Simulation summary

* FeB2(210) surface (Pnma): RPBE non-dissociative N2 adsorption energy with the RPBE functional -0.70 eV
* Ru3Ir7 (C2/m), (11-2) surface: RPBE non-dissociative N2 adsorption energy with the RPBE functional -0.38 eV